Computed values

[r²SCAN on r²SCAN+rVV10 geometries] CH3–Si(111) with 100% coverage of the atop sites, Ru atom (in HO2Ru; bonded to H and 2 O, and to C of the surface) of reacted RuO4 (split into HORu (with H from the slab, on C) and 3 × O (on Si)), adsorbed at a surface density of 0.87 × 10¹⁴ per cm² (remark: other products may be lower): Bader charge on Ru in the ground state = 1.03 e
[r2SCAN] TiSi (#62), vacancy-mediated ruthenium diffusion, replacing titanium, paired with a titanium vacancy, with b < c < a: Bader atomic charge of ruthenium in the transition-state configuration = -0.59 e, transition-state ruthenium magnetic moment = 0 μ_B, transition-state relaxation volume = 0.1 Å3, minimum Ru-Si distance at the transition state = 2.49 Å, minimum Ru-Ti distance at the transition state = 3.19 Å
[r2SCAN] excess Ru atom in non-crystalline TeO2, net charge -1, mean of per-cell minimum-energy sites (remark: a learned potential made the glass): electrons lost by Ru according to Bader charge analysis = 1.14 e, total magnetic moment = 1 μ_B